First-principles data

r2SCAN+D3(BJ) predicts that thiourea (CH4N2S) (space group Pnma, orthorhombic) (under an applied pressure of 4.5 GPa) (remark: doubtful) has a minimum optical phonon frequency ω_min at the Γ point (imaginary modes negative) of 30.43 cm⁻¹.
PBEsol+SOC predicts that Co3SiU2 (space group P6_3/mmc, hexagonal) has a mean density of states in a window of roughly ±0.4 eV centred on EF of 1.610 states/eV per atom, a maximum atom-resolved spin moment of 0.120 Bohr magnetons and a largest absolute orbital contribution to an atom's magnetic moment of 0.076 Bohr magnetons.
PBEsol+DMFT gives AuNi (space group Pm-3m, cubic) a maximum PM-phase persistent d-shell moment of 0.392 Bohr magnetons, an instantaneous d-shell moment (maximum over sites) of 1.010 Bohr magnetons and a quasiparticle mass renormalization of 2.682.
GGA-PBEsol predicts that Ti3Pt2Ni (space group P21/m) (remark: without LO-TO splitting) has a highest Γ-point phonon frequency of 281 cm⁻¹.